First-principles data

Compound, Symmetry, Theory, Result
Sc7C2Cl10, C2/m, DFT-r2SCAN, average Bader volume per Sc atom 10.3 Å3; average Bader volume per C atom 18.4 Å3; average Bader volume per Cl atom 27.8 Å3
K4AuBr2Cl, P2/m, r2SCAN+rVV10, average Bader volume per K atom 21.7 Å3; average Bader volume per Au atom 49.5 Å3; average Bader volume per Br atom 47.0 Å3; average Bader volume per Cl atom 41.2 Å3
Zr3NiGa3, C2/m, DFT-r2SCAN, average Bader volume per Zr atom 15.8 Å3; average Bader volume per Ni atom 16.3 Å3; average Bader volume per Ga atom 20.2 Å3
CrHf3Se8, R-3m, r2SCAN+rVV10, average Bader volume per Cr atom 10.7 Å3; average Bader volume per Hf atom 12.9 Å3; average Bader volume per Se atom 30.7 Å3
ReF6, Pnma, r2SCAN+rVV10, average Bader volume per Re atom 8.8 Å3; average Bader volume per F atom 14.1 Å3
ZrCuZn5, P4/mmm, DFT-r2SCAN, average Bader volume per Zr atom 14.8 Å3; average Bader volume per Cu atom 14.4 Å3; average Bader volume per Zn atom 16.2 Å3
Rb3HoTm2O6, C2/m, DFT-r2SCAN, average Bader volume per Rb atom 22.3 Å3; average Bader volume per Ho atom 13.4 Å3; average Bader volume per Tm atom 12.7 Å3; average Bader volume per O atom 15.4 Å3
Y3RuIr2, P-3m1, DFT-r2SCAN, average Bader volume per Y atom 13.8 Å3; average Bader volume per Ru atom 23.5 Å3; average Bader volume per Ir atom 26.8 Å3
Ba3In2Sn7, R-3m, DFT-r2SCAN, average Bader volume per Ba atom 30.7 Å3; average Bader volume per In atom 27.9 Å3; average Bader volume per Sn atom 33.8 Å3
La6Rh3Pt, P2_1/m, DFT-r2SCAN, average Bader volume per La atom 26.3 Å3; average Bader volume per Rh atom 32.2 Å3; average Bader volume per Pt atom 35.2 Å3
MgIn6WO12, P-1, r2SCAN+U, average Bader volume per Mg atom 4.4 Å3; average Bader volume per In atom 12.4 Å3; average Bader volume per W atom 11.5 Å3; average Bader volume per O atom 13.5 Å3
CdH10C8O12, P-1, r2SCAN+rVV10, average Bader volume per Cd atom 14.5 Å3; average Bader volume per H atom 1.5 Å3; average Bader volume per C atom 7.3 Å3; average Bader volume per O atom 16.7 Å3
YCuAu4Ga2, R-3m, DFT-r2SCAN, average Bader volume per Y atom 15.3 Å3; average Bader volume per Cu atom 11.0 Å3; average Bader volume per Au atom 22.5 Å3; average Bader volume per Ga atom 14.1 Å3
C12H24HgI2O6, C2/m, r2SCAN+rVV10, average Bader volume per Hg atom 21.9 Å3; average Bader volume per H atom 6.8 Å3; average Bader volume per C atom 7.2 Å3; average Bader volume per O atom 12.4 Å3; average Bader volume per I atom 51.6 Å3
Tl3Y2CrSe6, C2/m, r2SCAN+rVV10, average Bader volume per Tl atom 29.6 Å3; average Bader volume per Y atom 15.1 Å3; average Bader volume per Cr atom 11.4 Å3; average Bader volume per Se atom 31.7 Å3
Tl2Pu3TeO12, P-1, r2SCAN+U, average Bader volume per Tl atom 36.0 Å3; average Bader volume per Pu atom 15.3 Å3; average Bader volume per Te atom 8.6 Å3; average Bader volume per O atom 16.2 Å3
LiTlSnBr6, P-31c, r2SCAN+rVV10, average Bader volume per Li atom 3.8 Å3; average Bader volume per Tl atom 32.5 Å3; average Bader volume per Sn atom 14.8 Å3; average Bader volume per Br atom 39.0 Å3
Ca2GaSn4, I4/mmm, DFT-r2SCAN, average Bader volume per Ca atom 15.1 Å3; average Bader volume per Ga atom 25.1 Å3; average Bader volume per Sn atom 34.4 Å3
KPtSn3, I4mm, DFT-r2SCAN, average Bader volume per K atom 20.1 Å3; average Bader volume per Pt atom 29.5 Å3; average Bader volume per Sn atom 28.2 Å3
Ca2GaRuO6, P2_1/c, DFT-r2SCAN, average Bader volume per Ca atom 11.1 Å3; average Bader volume per Ga atom 6.8 Å3; average Bader volume per Ru atom 9.7 Å3; average Bader volume per O atom 12.1 Å3
FrBePO4, Pnma, DFT-r2SCAN, average Bader volume per Fr atom 36.8 Å3; average Bader volume per Be atom 1.4 Å3; average Bader volume per P atom 2.6 Å3; average Bader volume per O atom 15.3 Å3
BiPd2O4, P-1, DFT-r2SCAN, average Bader volume per Bi atom 18.4 Å3; average Bader volume per Pd atom 13.8 Å3; average Bader volume per O atom 11.1 Å3
CuNiCoSe4, Imma, DFT-r2SCAN, average Bader volume per Cu atom 14.9 Å3; average Bader volume per Ni atom 10.5 Å3; average Bader volume per Co atom 10.2 Å3; average Bader volume per Se atom 22.5 Å3
Ru3Ga2Ge, Cmmm, DFT-r2SCAN, average Bader volume per Ru atom 15.8 Å3; average Bader volume per Ga atom 10.8 Å3; average Bader volume per Ge atom 11.9 Å3